First-principles data

Crystal, Space group, Case, Theory, Remark, Result, observed
rutile VO2, P42/mnm, "(100) surface, 11.3 Å film", DFT-LDA, doubtful, work function φ 6.08 eV, VO2 (P21/c): work function = 4.81 eV
WMoS4, Pm, -, PBE+D3(BJ), -, V/N 17.3 A^3/atom, -
monoclinic Li2CO3, -, "(001) face, 5.8 Å thin film", DFT (PBEsol), -, E_vac − E_CBM 0.51 eV, -
Al2InGa9Se12, P31m, -, PBE+D3(BJ), -, conduction-band effective mass 0.12 m0, -
SnMoS4, C2/m, -, PBE+D3(BJ), -, lattice parameter a 23.80 angstrom; unit-cell parameter b 3.338 angstrom; c 6.220 angstrom; density ρ 4.746 g/cm³; average nearest-neighbor distance ⟨dNN⟩ 2.441 angstrom; interaxial angle β in the conventional cell 103.8 degrees, -
Ca3Au, Pnma, "(010) surface, 14.6 Å film", r2SCAN meta-GGA, -, surface formation energy 0.53 J/m², -
delafossite PdCoO2, R-3m, "(11-20) surface, 4.3 Å film", CHGNet 0.3.0 (machine-learned potential), -, surface formation energy 0.64 J/m², -
SnSi5C6, P3m1, "neutral C-on-Si antisite (site 3 of 5), 48-atom cell, from the pure elements", DFT-LDA, doubtful: it includes the strain energy of another functional's geometry, defect formation enthalpy ΔHf 4.58 eV, -